Simulation summary

Compound, Space group, Theory, Energy relative to the composition-weighted average of AgInTe2 and AgGaTe2 in their I-42d forms [meV atom⁻¹]
Ag2InGaTe4, I-4, DFT-PBE, 1.004